Computed values

Task: estimate the PBEsol result for tetragonal Ga1 N6 Sc4 Y1 in P4mm, no. 99.
Answer: formation enthalpy -1.66 eV per atom

Task: estimate the RPBE result for rhombohedral Ag1 Lu1 Se1 Te1 in R3m, no. 160 (remark: doubtful: it includes the strain energy of another functional's geometry).
Answer: formation enthalpy -0.90 eV per atom